{"formula": "AuSn", "sg": "P21/m", "xc": "DFT-LDA", "remark": "without LO-TO splitting", "highest-frequency Γ mode without LO–TO splitting [cm^-1]": 160}
{"formula": "tetragonal ordered Sn₀.₇₅Ge₀.₂₅O₂", "sg": "P4̄m2", "case": "under biaxial strain of +2% in the (110) plane, other dimensions fixed", "xc": "DFT (PBEsol)", "remark": "without LO-TO splitting", "highest-frequency Γ mode without LO–TO splitting [cm^-1]": 718}